Computed values

[r2SCAN+U] CaZnFe(AsO4)2(O2) (space group P-1, no. 2), (001) slab, half a plane of CaO2 termination above As, from the bulk band edges: VBM depth below vacuum = 6.60 eV
[r2SCAN with HSE06 band edges] anorthite (CaAl2Si2O8) (space group P-1, no. 2), substitutional Mg on the Al site, on the 2i (0.02, 0.78, 0.56) site (remark: further charges may be stable): (0/-1) defect level above the top of the valence band = 2.11 eV, (0/-1) defect level below the bottom of the conduction band = 4.61 eV
[DFT (r2SCAN)] cubic Laves phase HfNi2 (110) surface, HfNi termination above Ni and, on the other side, Ni termination above HfNi: avg. surface energy γs = 2.39 J/m2, mean direction-averaged surface stress (tensile positive) = 0.7 N/m
[r2SCAN+rVV10 with HSE06 band edges] Bi2Se3 (space group C2/m), Bi vacancy, site 4i at 0.02 0 0.29, in the growth that favours it most (remark: further charges may be stable): formation energy ΔEf with the Fermi level at the center of the bandgap = 0.91 eV
[r2SCAN with HSE06 band edges] DyMoO4Cl (space group C2/m, no. 12), substitutional Mg on the Dy site: zero-phonon energy for electron capture at a centre of charge 0 = 2.67 eV, E_rel (e⁻ capture at q = 0) = 1.42 eV, ⟨ħω⟩ (e⁻ capture, initial q = 0) = 35 meV, lower bound on the Huang–Rhys factor S for electron capture in charge state 0 = 40.1, configuration-coordinate crossing-point barrier for electron capture by the 0 charge state = 0.28 eV, emission peak energy for radiative electron capture in charge state 0 = 1.25 eV
[r2SCAN+rVV10] InVTe2O8 (space group P21/c, no. 14): enthalpy of formation = -1.74 eV per atom
[r2SCAN with HSE06 band edges] Al4SiO8 (space group C2/m, no. 12), native Si interstitial: unpaired electron count at charge +4 = 0.00, unpaired electron count at charge +2 = 0.00, unpaired electron count at charge 0 = 0.00, unpaired electron count at charge -1 = 1, unpaired electron count at charge -2 = 0.00
[r2SCAN with HSE06 band edges] Ba2Cu2Cd2S5 (space group C2/m), Cd on Cu's site: (-1/-3) defect level above the top of the valence band = 2.11 eV, (-1/-3) defect level below the bottom of the conduction band = 0.08 eV